iPrOH adsorbed on bare Al(111), coverage 0.91 per nm², intact
functional: r2SCAN+rVV10
d<sub>min</sub>(O_ads-Al_surf): 2.00 Å
largest Δr(C–O) upon adsorption: 0.039 Å

β-gallium oxide, O-site P (PO), on the O site with 4 Ga neighbours at a mean 2.01 Å, net spin 0 μB at charge +5 and 1 μB at charge +4
functional: HISS
remark: it has rearranged away from the named sites; the same atoms are lower as another defect; one charge is never the lowest (negative U); an unsure charge correction; from an extrapolated curve; such barriers missed their lab check, and real ones can be far lower
classical thermal barrier for electron capture from the 1D configuration-coordinate model, starting charge state +5: 0.00 eV
ΔE<sub>b</sub> for e⁻ capture (Marcus), initial charge state +5: 0.01 eV

gas-phase addition MoO2Br2 + SiH3N(CH3)2 → MoO(N(CH3)2)(SiH3O)Br2
functional: ωB97X-D3(BJ)
entropy change of the reaction at 298 K and 1 bar: -173.6 J/(mol K)
reaction zero-point energy change ΔE<sub>ZPE</sub>: 4.8 kJ mol⁻¹

adsorbed Ta monomer on compressively strained Ir(111) (3%, biaxial)
functional: GGA-PBEsol
remark: the same calculation in r2SCAN+rVV10 missed its lab check on metal adatoms
energy of adsorption from the free atom (negative for stable adsorption): -8.342 eV

rhombohedral yttrium oxyfluoride in R-3m, Ni at an interstitial site (Ni<sub>i</sub>)
functional: DD-RSH-CAM
remark: a lower state may be missing; this method missed its lab check on levels
no-phonon line energy for hole trapping by the defect in charge state +1: 4.77 eV
Franck–Condon relaxation energy on hole trapping by the +1 charge state: 1.29 eV
luminescence band maximum for radiative capture of a hole by the defect with charge +1: 3.48 eV
photoluminescence linewidth at 300 K for recombination of a valence-band hole with the defect in charge state +1: 0.72 eV

dimerized Ge(100) (2×1) fully covered by OH/H pairs, one per dimer, with the OH groups in line along one side of the row, surface O atom (bonded to H and Ge, and to Zr of the adsorbate; 0.1 Å above the adsorbate-free surface's top heavy atom) beside the adsorbed product of the step O-H* + ZrCl4 → O-ZrCl3* + HCl, coverage 0.78 per nm²
functional: r2SCAN on r2SCAN+rVV10 geometries
remark: the product may have lower forms
ground-state q<sub>Bader</sub>(O): -1.26 e
Q<sub>Bader</sub> of O (final state, incl. core-hole charge): -1.03 e

pristine monoclinic ZrO<sub>2</sub>(-111), C atom (bonded to 3 H and N; one of 3 alike) of intact adsorbed NMe3, coverage 0.75 per nm²
functional: r2SCAN ΔSCF on r2SCAN+rVV10 geometries
remark: its lab check passed, but had no case like this
C 1s binding energy (referenced to the vacuum level of the adsorbate-free surface, calibrated to one measured line): 291.13 eV

the reaction CCO* → C2* + O* on Rh(111) precovered with 3.0 CHC per nm², 1.01 nm² cell
functional: harmonic transition-state theory on rev-vdW-DF2
remark: this method missed its lab check on clean surfaces' barriers
base-10 logarithm of the forward reaction rate constant in s⁻¹ at 200 °C: -16.5
base-10 logarithm of the forward reaction rate constant in s⁻¹ at 300 °C: -11.4
base-10 logarithm of the forward reaction rate constant in s⁻¹ at 400 °C: -7.9
lg(k<sub>rev</sub>/s⁻¹) at 300 °C, site-normalised, unit coverages: -0.5

uncovered (110) face of molybdenum, Br atom (bonded to 3 Mo of the surface; one of 3 alike) of reacted SiBr4 (split into BrSi (on Mo) and 3 × Br (on Mo)), coverage 0.89 per nm²
functional: RPBE ΔSCF on r2SCAN+rVV10 geometries
remark: not checked against measurements; other products may be lower
Br 3d5/2 binding energy shift relative to Br bonded to Si in gas-phase SiBr<sub>4</sub> (work function of the adsorbate-free surface added): -2.27 eV

reaction Ru(CH2CHCHCH2)(PhEt)* + O* → Ru(cyclo[C(CHCH3)CHCHCHCHCH])(CH2CHCHCH2)* + OH* on Ru(0001), PhEt: ethylbenzene
functional: RPBE//rev-vdW-DF2
remark: this method puts whole depositions too far uphill; a bond is so stretched that an adsorbate may be little more than its pieces; an adsorbate's ring lies on the surface, and has nearly left its metal
energy of reaction with all species adsorbed separately: 0.35 eV

the aqueous cleavage of the Si-As bond of SiF3-AsH2 (a cluster model of arsenic-doped silicon) by HF2⁻, 3 further explicit waters, etchant at 1 mol/L, associative path
functional: ωB97M-V/SMD//B3LYP-D4
remark: this method missed its lab check; the change with temperature is unreliable; rough, as its top isn't a saddle
effective activation Gibbs energy at 80 °C (maximum rise above the lowest preceding minimum, reactants included): 41.4 kJ mol⁻¹
base-10 logarithm of the per-bond Eyring rate in s⁻¹ at 80 °C and an etchant concentration of 1 mol L⁻¹: 6.7

second intermediate in the aqueous cleavage of the Ge-N bond of GeF3-NH2 (a cluster model of the oxidised surface of a nitride of Ge) by acid hydrolysis with H3O⁺, 3 further explicit waters, etchant at 1 mol/L, associative path; at this point: adduct
functional: ωB97M-V/SMD//B3LYP-D4
Ge–N(leaving group) Wiberg bond index: 0.61
IAO atomic charge at the Ge centre: 1.91 e
IAO charge on the leaving N: -0.76 e
Ge-O WBO (newly formed bond): 0.61

isolated slab with 8 metal-atom layers built from bulk ferroelectric Pca21 HfO<sub>2</sub> in the (101) orientation, polar axis c, at -1.5% biaxial strain, bare
functional: r2SCAN+rVV10
remark: not checked against measurements; it may have no barrier to the lower form; only metastable
mean cation–O bond length for 2-coordinate O on the positively polarized surface: 2.02 Å
average net atomic charge (Bader) of oxygen with 2 cation neighbors at the polarization's positive face: -1.32 e
mean cation–O bond length for 3-coordinate O on the positively polarized surface: 2.14 Å
average net atomic charge (Bader) of oxygen with 3 cation neighbors at the polarization's positive face: -1.31 e

reaction Si2H6* → 2 SiH3* on Si-terminated PtSi(011) (axes b < a < c) precovered with 3.8 CH2CHCH2 per nm², 1.58 nm² cell
functional: rev-vdW-DF2
remark: this method missed its lab check on clean surfaces' barriers; the barrier may be too high, as the path starts above the reactants' lowest state
activation energy from the adsorbed reactant: 1.25 eV
reverse E<sub>a</sub> relative to isolated adsorbed products: 2.00 eV
transition-state energy referenced to the vapour-phase reactant: 0.87 eV
coverage-induced shift of the transition-state energy from its clean-surface value, both relative to the gas phase: 0.67 eV

uncovered (0001) face of cobalt, band of the C-C stretch of CH3 bonded to C (mixed with the rock of CH3 bonded to C; skeletal bend at S bonded to C and three Co; one mode per cell) at the reacting site after the step EtSH → SEt* + H* (EtSH dissociates at a bond to H), 0.8 nm² cell
functional: rev-vdW-DF2
remark: not checked against measurements; the product may have lower forms
IR intensity per cell with the field normal to the surface: 0.7 km/mol

MoF<sub>6</sub>* ⟶ MoF<sub>5</sub>* + F* on a 14.8 nm⁻² F-precovered, Si-terminated Mo<sub>3</sub>Si(110) surface, 1.35 nm² cell
functional: optB88-vdW//rev-vdW-DF2
remark: the same calculation in rev-vdW-DF2 missed its lab check on clean surfaces' barriers; the layer has a lower arrangement that the search missed; the saddle has no imaginary mode on a rigid slab; the surface itself rearranges; the layer rearranges into a higher form than its reference, and a lower one may exist; may include a further rebuilding of the surface; it binds differently on the clean surface
coverage-induced shift of the transition-state energy from its clean-surface value, both relative to the gas phase: 1.22 eV

rhombohedral lanthanum aluminate in R-3c, Br at an interstitial site (Br<sub>i</sub>), in the lowest form on its migration path
functional: r2SCAN meta-GGA
remark: rough, as the host's stress is far from linear; a rival form or path lies close; depends on the cell's size; not checked against measurements
algebraically smallest eigenvalue of P<sub>ij</sub>, the elastic dipole tensor, in the +1 charge state with E<sub>F</sub> at the valence-band edge (positive if the crystal expands): 32.6 eV
middle of the three eigenvalues of the elastic dipole P, charge state q = +1, Fermi level pinned at the VBM, P > 0 for expansion: 38.6 eV
most positive principal value of the elastic dipole tensor for charge state +1, Fermi level pinned at the VBM (positive for an expansive defect): 55.0 eV

M-phase (P21/c) Hf<sub>0.5</sub>Zr<sub>0.5</sub>O<sub>2</sub> (-111) film with 6 layers of metal ions and vacuum on both sides, Hf and Zr in alternate planes, bare, doped with 1 La for Hf and 1 F for O per 44 Å² cell, dopants in the outermost cation layer
functional: one-shot HSE06 on r2SCAN+rVV10 orbitals and geometries
remark: not checked against measurements; the k-mesh can miss a band edge
ionization potential (IP) at the face nearest the dopants: 6.66 eV
far-side ionization potential (IP): 7.58 eV
electron affinity E<sub>ea</sub> of the film face nearer the dopant atoms: 1.53 eV
depth of the conduction band minimum below the vacuum level of the far face: 2.45 eV
theoretical VBM–CBM gap (counting any surface states): 5.1 eV

Re in P63/mmc, Ca migration by the vacancy mechanism, on Re's site, paired with a vacancy of Re
functional: PBEsol on r2SCAN geometries
remark: the same calculation in r2SCAN missed its lab check on differences between solutes; may not be converged with the cell's size
activation energy for diffusion including vacancy formation, thermal equilibrium vacancies: 4.34 eV
extrinsic diffusion activation energy (fixed vacancy concentration): 0.84 eV

HfZrO4 in Pc, S on O's site, on the O site with 2 Hf + 2 Zr neighbours at a mean 2.19 Å, net spin 1 μB at charge +5 and 0 μB at charge +4, in a metastable form at charge +5
functional: r2SCAN meta-GGA
remark: it has rearranged away from the named sites; one charge is never the lowest (negative U); an unsure charge correction; one charge would lose its carrier to a band; a lower structure may be missing; such values missed their lab check
accepting-mode phonon energy ħΩ for charge state +5, along the +5/+4 configuration coordinate: 27 meV
lattice relaxation energy in charge state +4, starting from the relaxed structure of charge state +5: 0.83 eV
Huang-Rhys parameter for charge state +4, from the relaxed geometry of charge state +5: 20
accepting-mode phonon energy ħΩ for charge state +4, along the +5/+4 configuration coordinate: 32 meV
emission bandwidth at 0 K for electron capture by a center of charge +5: 0.50 eV

GeH(GeH<sub>3</sub>)(OH)-GeH<sub>3</sub> as a germanium cluster model, Ge-Ge bond oxidized by H<sub>2</sub>O<sub>2</sub>(aq) with HCl(aq), 3 further explicit waters, etchant at 1 mol/L, its parts already together, multistep oxidation
functional: ωB97M-V/C-PCM//B3LYP-D4
remark: this method missed its lab check; ωB97M-V's barriers for Ge and SiGe are far above those from measured etch rates
effective activation Gibbs energy at 25 °C (maximum rise above the lowest preceding minimum, reactants included): 112.4 kJ mol⁻¹
log10 of the per-bond transition state theory rate in s⁻¹ at 25 °C with 1 M preformed etchant complex: -6.9

V_N–F complex near the Si<sub>3</sub>N<sub>4</sub>/polar GaN interface, 3.4 Å into the amorphous Si3N4 from interface 1, the Ga face, (0001), of GaN against Si3N4
functional: HSE06 hybrid DFT
remark: one site in one model; not checked against measurements
E<sub>B</sub> for F relative to F_i 4.7 Å into a-Si<sub>3</sub>N<sub>4</sub> (E<sub>F</sub> at GaN VBM, E<sub>B</sub> > 0 bound): 5.75 eV
binding energy of F referenced to interstitial F (4.7 Å into the amorphous Si<sub>3</sub>N<sub>4</sub>), Fermi energy at mid-gap of GaN, positive = bound: 2.54 eV
binding energy of F relative to an interstitial F 4.7 Å into the amorphous Si<sub>3</sub>N<sub>4</sub>, E<sub>F</sub> at the conduction-band minimum of GaN (positive = bound): 1.08 eV

H<sub>2</sub>O adsorbed on the AlCl-precovered (6.6 nm⁻²), Al/Co-terminated CoAl(110) surface, 0.91 nm² cell
functional: optB88-vdW//rev-vdW-DF2
remark: the same calculation in rev-vdW-DF2 missed its lab check on clean surfaces; an adsorbed state may be short-lived
ΔE<sub>ads</sub> (negative for stable adsorption): -0.37 eV
weakening of adsorption relative to the clean surface (positive if weaker): 0.10 eV

Cl-doped Zn<sub>2</sub>SnO<sub>4</sub> (P<sub>4122</sub>), 6.25% Cl_O, 3.1×10²¹ cm⁻³, periodic array of neutral dopants, site beside 3 Zn and 1 Sn, at the undoped r2SCAN lattice, no spin-orbit coupling
functional: TASK on r2SCAN geometries
remark: not checked against measurements
E<sub>F</sub> − E<sub>C</sub>: 1.737 eV

TiB2 in P6/mmm, Rh migration by the vacancy mechanism, on Ti's site, paired with a vacancy of Ti
functional: PBEsol on r2SCAN geometries
remark: the same calculation in r2SCAN missed its lab check; may not be converged with the cell's size
extrinsic diffusion activation energy (fixed vacancy concentration): 4.94 eV

non-crystalline In–Ga–Zn oxide with [In]:[Ga]:[Zn] = 1:4:1, O atom (bonded to 2 Ga and 1 Zn at 1.87 to 1.92 Å), defect-free, quenched sample 6
functional: LAK on r2SCAN geometries
remark: such values missed their lab check; a learned potential made the glass
¹⁷O quadrupole coupling C_Q (eQV_zz/h): 6.09 MHz

amorphous oxide of In and Ga in the atomic ratio 2:1, In atom (bonded to 6 O; to 7 O without the defect; 2.47 Å from the defect) at an O vacancy (charge +2; the missing O was bonded to 4 In; nearest metals In at 2.2 Å, In at 2.3 Å, In at 2.3 Å, In at 2.5 Å and In at 3.6 Å)
functional: r2SCAN meta-GGA
remark: such values missed their lab check, which had only other elements; a learned potential made the glass
¹¹⁵In C_Q: -160 MHz
η<sub>Q</sub>: 0.47

ZrF<sub>4</sub>(-111) in the β phase, reaction Zr* + 4 F* + 3 HNMe2(g) → Zr vacancy + ZrF(NMe2)3(g) + 3 HF(g) at a top Zr atom (originally bonded to 6 F), 1.80 nm² cell
functional: r2SCAN+rVV10
remark: this method missed its lab check on which materials etch
energy change of the overall reaction per etched atom: 6.29 eV

α-quartz germanium dioxide in P3<sub>1</sub>21, Be at an interstitial site (Be<sub>i</sub>), in the lowest form on its migration path
functional: HSE06 hybrid DFT
remark: not checked against measurements
ΔV<sub>rel</sub> (q = +2, E<sub>F</sub> = E<sub>V</sub>): -4.3 Å3
relaxation volume in charge state +2 with the Fermi level at the conduction band minimum: 13.6 Å3

Au_1 on W(211)
functional: transition-state theory on RPBE with PBEsol's prefactor
remark: the same calculation in r2SCAN+rVV10 missed its lab check on barriers
hopping rate per path in the easiest direction at 25 °C: 3.4e+07 s⁻¹
hopping rate per path in the easiest direction at 100 °C: 2.5e+08 s⁻¹
hopping rate per path in the easiest direction at 250 °C: 2.4e+09 s⁻¹
hopping rate per path in the easiest direction at 400 °C: 8.3e+09 s⁻¹

the reaction SiH4* → SiH3* + H* on Co/Si-terminated CoSi(100) precovered with 0.6 iPr-dad per nm², 1.56 nm² cell, iPr-dad: 1,4-diisopropyl-1,4-diazabutadiene
functional: RPBE//rev-vdW-DF2
remark: not checked against measurements; an adsorbed state may be short-lived
energy of reaction with all species adsorbed separately: -0.26 eV

V_O near the SiO<sub>2</sub>/GaN interface on the polar faces of GaN, 1.1 Å into the amorphous SiO2 from interface 2, the N face, (000-1), of GaN against SiO2, total charge 0, reaction: Si-Si + H2 → Si-H + H-Si
functional: RPBE
remark: one path at one site in one model; not checked against measurements
energy of the initial state with respect to the neutral site plus free H<sub>2</sub>: 0.20 eV
energy at the top of the minimum-energy path relative to the unreacted neutral site and isolated H<sub>2</sub>: 2.75 eV
final-state energy relative to the isolated neutral site and gas-phase H<sub>2</sub>: 1.15 eV